Bi2La3S (Immm, No. 71)
functional: r2SCAN meta-GGA
atomic volume: 33.1 Å3/atom

SnClI (C2/m)
functional: r²SCAN+rVV10
atomic volume: 35.0 Å3/atom